DFT results

## Ge3 W1 Zr4 in I4/mcm
hybrid DFT (HSE06) results
density of states within about 0.4 eV of the Fermi level: 0.389 states/eV per atom

## Br1 C3 N1 in P2_1/m
SCAN+rVV10 results
mean electron mass: 1.07 electron masses

## Ge1 La1 N1 Pd1 in P4/nmm
PET-OMat-S (machine-learned potential) results
shear modulus (Hill average): 42.70 GPa
Young's modulus (Hill average): 114.2 GPa
elastic constant C11: 131.1 GPa
elastic constant C12: 97.90 GPa
elastic constant C13: 100.3 GPa
elastic constant C33: 223.5 GPa

## Ca1 Ge1 In2 O6 in R-3
DFT-PBEsol results
energy of formation: -1.98 eV per atom

## Co2Pd3Ni3 in Pm
rev-vdW-DF2 results
density of states within about 0.2 eV of the Fermi level: 1.133 states/eV per atom
spin polarisation near the Fermi level: -74.40 %
largest spin moment on one atom: 1.890 μB

## Cr1 N4 Ti3 in R-3m
hybrid DFT (HSE06) results
net moment: 0.23 μB per atom

## Zr2Fe2GeSb in I-42d
MACE-MPA-0 (machine-learned potential) results
remark: without LO-TO splitting
top optical phonon: 212 cm⁻¹

## Cd1 Pb1 Se4 Zn1 in I-4
PET-OMat-S (machine-learned potential) results
lowest optical phonon at the zone centre (negative if imaginary): 53.07 cm⁻¹

## C6 F4 I2 in P2_1/c
HSE06+BSE results
binding energy of the lowest direct exciton: 1.309 eV
energy of the lowest bright exciton: 3.220 eV
refractive index at 589 nm with excitons: 2.030

## Al4 Co2 Cu1 Ru1 in I4/mmm
PET-OMat-S (machine-learned potential) results
elastic constant C44: 122.1 GPa
Poisson's ratio (Hill average): 0.273
longitudinal speed of sound in a polycrystal: 6.601 km/s
transverse speed of sound in a polycrystal: 3.689 km/s
elastic Debye temperature: 526.9 K

## Cr1 Hf1 Mn1 O6 in P312, same cell size and shape as TiMnCrO6
DFT (r2SCAN) results
density of states within about 0.2 eV of the Fermi level: 0.381 states/eV per atom
spin polarisation near the Fermi level: 100 %
largest spin moment on one atom: 2.752 μB

## Ba3 O7 Sn2 in Cmmm
DFT (r2SCAN) results
energy of formation: -2.51 eV per atom

## Ag6 Ca1 Ge2 in P4/mmm, (001)-plane biaxial strain: -2%
DFT (r2SCAN) results
lattice constant a: 4.265 Å
lattice constant c: 9.334 Å
density: 8.143 g/cm³
mean distance to the nearest neighbour: 2.700 Å
longest distance from Ag to its first shell of neighbours: 3.465 Å
strain normal to the (001) plane: 2.914 %

## H1 P1 Rb1 in P1, same cell size and shape as CsPH
BEEF-vdW results
remark: doubtful
hole mass (harmonic mean over directions): 3.139 m_e

## InVF6 in Fm-3m
v2-sregTM results
remark: doubtful: the average over energy may be far from the value at the Fermi level itself, and can even change the other way
density of states within about 0.2 eV of the Fermi level: 1.008 states/eV per atom

## Co5 Ni3 in Cmmm, +2.25% axial strain in the [100] direction
DFT-PBEsol results
density of states within about 0.2 eV of the Fermi level: 1.114 states/eV per atom
spin polarisation near the Fermi level: -72.95 %
largest spin moment on one atom: 1.655 μB
energy relative to the unstrained cell: 3.038 meV/atom
uniaxial stress, positive in tension: 4.159 GPa

## Ca1 F1 O1 in C2/m, (001)-plane biaxial strain: +1.2%
DFT (r2SCAN) results
volume: 13.2 Å³ per atom

## Au1 Cd1 Sb1 in P6_3mc
MACE-MPA-0 (machine-learned potential) results
volume: 24.5 Å³ per atom

## Ca4 Se1 Sr2 Te5 in C2/m
hybrid DFT (HSE06) results
calculated smallest direct gap: 3.033 eV
hole mass (harmonic mean over directions): 0.355 m_e

## C28H30O2S2 in P-1, at 4 GPa
r²SCAN+D3(BJ) results
remark: without LO-TO splitting
top optical phonon: 3240 cm⁻¹

## Ag7Al in I4/mmm
GFN1-xTB (tight binding) results
remark: without LO-TO splitting
top optical phonon: 176 cm⁻¹

## Fe3 Re5 in Cmmm
DFT (LDA) results
volume: 12.7 Å³ per atom

## Bi2 Ca5 O2 in P4/mmm, (001)-plane biaxial strain: +3.6%
MS2 results
volume: 25.4 Å³ per atom

## Cl4 H2 Si2 in P2_1/c, +1% axial strain in the [001] direction
DFT (LDA) results
calculated band gap: 4.32 eV